Formula	System	Method	Remark	Dopant or impurity segregation energy, bulk Si substitutional site as zero (negative if trapped) [eV]
B substituted for Si in the Σ5 (CSL) (210)[001] symmetric tilt grain boundary of Si (diamond structure)	replacing Si 3.6 Å from the boundary plane, charge state of -1, 0.99 nm² of boundary per solute	r2SCAN	not checked against measurements; no finite-size charge correction	0.04